{"compound": "CuMnHfS4", "space_group": "No. 74", "system": "evaluated at temperature T = 600 K", "method": "r²SCAN", "frequency below which heat is carried (50%) [cm-1]": 35, "frequency below which heat is carried (90%) [cm-1]": 106}
{"compound": "Sr2InGaS5", "space_group": "No. 36", "system": "evaluated at temperature T = 300 K", "method": "r²SCAN", "frequency below which heat is carried (50%) [cm-1]": 41, "frequency below which heat is carried (90%) [cm-1]": 148}